With r2SCAN, we obtain for Li3OsIr2 (space group P63/mmc) an E_f of -0.11 eV/atom.

Calculations on Gd4Ag15In5 (space group R3m) with r2SCAN yield an E_f of -0.22 eV/atom.

Calculations on TlAl₂TeBr₅ (space group No. 2) with HSEsol yield an E_f of -1.07 eV/atom.

With PBE, we obtain for LaScSe3 (space group Pnma) an E_f of -1.89 eV/atom.

Experiment gives Cs2TaCl6 (Fm-3m) a formation enthalpy of -1711 kJ/mol (single crystal, 298 K). With r2SCAN+rVV10, we obtain for Cs₂TaCl₆ (space group No. 225) an E_f of -2.04 eV/atom.

With r2SCAN, we obtain for HfW₂Te₄S₂ (space group No. 6) an E_f of -0.68 eV/atom.

With r2SCAN, we obtain for elpasolite Cs₂KVF₆ an E_f of -3.23 eV/atom.

Calculations on Li₂Sn (space group No. 191) with r2SCAN yield an E_f of -0.39 eV/atom.

Calculations on Ca4OI6 (space group P63mc) with r2SCAN+rVV10 yield an E_f of -2.05 eV/atom.

With r2SCAN+rVV10, we obtain for TlCdSbTe₃ (space group No. 160) an E_f of -0.30 eV/atom.

Calculations on TiV2Ni4Pt3 (space group C2/m) with r2SCAN yield an E_f of -0.48 eV/atom.

As measured, KMnCl3 (phase not stated) has a formation enthalpy of -223.4 kcal/mol, or -1.938 eV/atom (298 K, solution calorimetry). Calculations on KMnCl₃ (space group No. 127) with r2SCAN yield an E_f of -1.90 eV/atom.

With r2SCAN, we obtain for TiFeCo₂Al₂ (space group No. 156) an E_f of -0.47 eV/atom.

With r2SCAN, we obtain for CsMgScF₆ (space group No. 74) an E_f of -3.89 eV/atom.

With PBE, we obtain for Ta₄B₃C (space group No. 63) an E_f of -0.73 eV/atom.

Calculations on Sc₄TiNi₂Si (space group No. 140) with PBE yield an E_f of -0.46 eV/atom.

Calculations on CrRuRhSb (space group No. 216) with r2SCAN yield an E_f of -0.19 eV/atom.

Calculations on PbIF₇ (space group No. 113) with PBE yield an E_f of -1.80 eV/atom.

With r2SCAN+U+rVV10, we obtain for MnFeO₂ (space group No. 164) an E_f of -1.62 eV/atom.

Calculations on hcp Pb (space group No. 194) with r2SCAN yield an E_f of 0.01 eV/atom.

Calculations on CeNi2 (space group Imma) with PBE yield an E_f of -0.30 eV/atom.

With HSEsol, we obtain for KNbSe₂ (space group No. 194) an E_f of -1.20 eV/atom.

Calculations on RuRhAs (space group P4/nmm) with r2SCAN yield an E_f of -0.23 eV/atom.

With r2SCAN, we obtain for La2AgIn (space group P4/mmm) an E_f of -0.45 eV/atom.